amorphous Ta2O5 surface with an OH density of 4.7 nm⁻², reaction [C2H3O2]* + HfCl4 → Cl* + [C2H3O2]HfCl3* at a full inhibitor layer of acetic acid (bound by AcOH + OH* → C2H3O2* + H2O; 3.9 per nm²), less one molecule per cell,, 1.27 nm² slab cell, gas phase at 10 Pa by transition-state theory on rev-vdW-DF2//r2SCAN+rVV10 (remark: not checked against measurements; from a constrained structure, not a true saddle; one patch of a glass that a learned potential made; the slab has a lower form; with estimated vibrations) -> log10(k/s⁻¹) from the adsorbed state at 250 °C 10.7